Simulation summary

Task: estimate the HSE06 on r2SCAN geometries result for an O atom (bonded to 3 In; 2.93 Å from the defect) at interstitial H (charge +1; as a hydroxyl; nearest metals Zn at 2.5 Å, In at 2.6 Å, Ga at 2.6 Å, In at 2.7 Å and In at 3.0 Å) in amorphous In-Ga-Zn oxide (In:Ga:Zn = 4:1:1) (remark: such values missed their lab check; a learned potential made the glass).
Answer: ¹⁷O quadrupolar coupling constant C_Q 5.11 MHz

Q: What does ωB97M-V/SMD//B3LYP-D4 give for the aqueous cleavage of the Si-O bond of Si(CH3)-O at a corner of the cage Si4O6, whose other corners bear H (a cluster model of a low-k organosilicate) by F⁻ (3 additional explicit H₂O, etchant at 1 mol L⁻¹, associative reaction path) (remark: this method missed its lab check)?
A: The ΔG‡ at 25 °C (maximum rise in G from the reactants or any prior minimum) is 42.0 kJ mol⁻¹, the per-bond log10 TST rate (rate in s⁻¹) for 1 M etchant at T = 25 °C is 5.4 and the decimal logarithm of the second-order Eyring rate coefficient per bond in dm³ mol⁻¹ s⁻¹ at 25 °C and infinite dilution is 5.4.